Calculated properties

ordered GeS0.25Te0.75 (space group No. 6), +1.5% equibiaxial strain in (001)
functional: rev-vdW-DF2
relative change in the (001) interplanar spacing: -0.093 %

BaPd2PSb (space group No. 99), +2% equibiaxial strain in (001)
functional: DFT (PBE)
relative change in the (001) interplanar spacing: -1.925 %

PbSiGe2 (space group No. 115), -0.5% equibiaxial strain in (001)
functional: r2SCAN meta-GGA
relative change in the (001) interplanar spacing: 0.410 %

gadolinium orthovanadate (space group No. 141), +1% equibiaxial strain in (001)
functional: DFT (PBE)
relative change in the (001) interplanar spacing: -0.529 %

MnFe2Ni9 (space group P4/mmm), -0.5% biaxial strain in the (001) plane
functional: DFT (PBEsol)
relative change in the (001) interplanar spacing: 0.581 %

TiCu (space group No. 129), -3% equibiaxial strain in (001)
functional: DFT-LDA
relative change in the (001) interplanar spacing: 4.125 %

Pb2ZrNbO6 (space group No. 99), +1.2% equibiaxial strain in (001)
functional: r2SCAN meta-GGA
relative change in the (001) interplanar spacing: -1.194 %

Zr3Nb3C2N4 (space group No. 99), +3% equibiaxial strain in (001)
functional: DFT (PBE)
relative change in the (001) interplanar spacing: -1.153 %

NbZrCrN3 (space group No. 107), -1% equibiaxial strain in (001)
functional: DFT (PBE)
relative change in the (001) interplanar spacing: 0.742 %

Cu2GaAlO4 (space group C2/m), -1% biaxial strain in the (001) plane
functional: DFT (PBE)
remark: doubtful
relative change in the (001) interplanar spacing: 0.772 %

W2TeO9 (space group P4/mmm), -1% biaxial strain in the (001) plane
functional: r2SCAN meta-GGA
relative change in the (001) interplanar spacing: 0.125 %

K2SbNbO6 (space group No. 123), -2.4% equibiaxial strain in (001)
functional: DFT (PBEsol)
relative change in the (001) interplanar spacing: 0.887 %

TiVO4 (space group No. 119), +3.6% equibiaxial strain in (001)
functional: DFT (PBE)
relative change in the (001) interplanar spacing: -4.634 %

Ba2TiSnO6 (space group No. 123), -2.25% equibiaxial strain in (001)
functional: DFT (PBEsol)
relative change in the (001) interplanar spacing: 1.613 %

YInN2 (space group No. 123), -1% equibiaxial strain in (001)
functional: DFT (PBEsol)
relative change in the (001) interplanar spacing: 0.679 %

Sr3ZrTi2O9 (space group P4/mmm), +1.5% biaxial strain in the (001) plane
functional: DFT (PBE)
relative change in the (001) interplanar spacing: -0.772 %

SrCaTi2O6 (space group No. 121), -1.6% equibiaxial strain in (001)
functional: DFT (PBEsol)
relative change in the (001) interplanar spacing: 1.135 %

HgBa2CuO4 (space group P4/mmm), +1.5% biaxial strain in the (001) plane
functional: DFT-LDA
relative change in the (001) interplanar spacing: -1.161 %

stannite CZGSe, +2% equibiaxial strain in (001)
functional: DFT (PBEsol)
relative change in the (001) interplanar spacing: -2.546 %

HfNi2Si2 (space group No. 139), -1.6% equibiaxial strain in (001)
functional: DFT (PBE)
relative change in the (001) interplanar spacing: 1.692 %

MnFe2Ni3 (space group No. 123), +0.8% equibiaxial strain in (001)
functional: DFT-LDA
relative change in the (001) interplanar spacing: -0.819 %

KIn2CSb (space group P4mm), -1.5% biaxial strain in the (001) plane
functional: r2SCAN meta-GGA
relative change in the (001) interplanar spacing: 2.596 %

t-hafnium dioxide, -0.5% equibiaxial strain in (001)
functional: DFT (PBEsol)
relative change in the (001) interplanar spacing: 0.231 %

Ta3WMo4N4 (space group No. 99), -1.5% equibiaxial strain in (001)
functional: DFT (PBEsol)
relative change in the (001) interplanar spacing: 1.359 %

ordered AlP0.5As0.5 (space group No. 115), +2.4% equibiaxial strain in (001)
functional: DFT (PBE)
relative change in the (001) interplanar spacing: -2.348 %

HfZrO4 (space group P-4m2), +1.2% biaxial strain in the (001) plane
functional: DFT (PBEsol)
relative change in the (001) interplanar spacing: -0.471 %

Fe8Co7Ni (space group No. 123), -0.5% equibiaxial strain in (001)
functional: DFT (PBE)
relative change in the (001) interplanar spacing: 0.638 %

BaAg2Se2 (space group No. 139), +2% equibiaxial strain in (001)
functional: DFT (PBE)
relative change in the (001) interplanar spacing: -1.723 %

TiAl3-type TaGa3, +2% equibiaxial strain in (001)
functional: DFT (PBEsol)
relative change in the (001) interplanar spacing: -1.045 %

MnCo3 (space group No. 123), -2% equibiaxial strain in (001)
functional: DFT (PBEsol)
relative change in the (001) interplanar spacing: 2.836 %

ordered MgS0.25Te0.75 (space group No. 115), -0.75% equibiaxial strain in (001)
functional: DFT (PBE)
relative change in the (001) interplanar spacing: 1.095 %

chalcopyrite copper gallium selenide (space group No. 122), -0.75% equibiaxial strain in (001)
functional: DFT-LDA
relative change in the (001) interplanar spacing: 0.923 %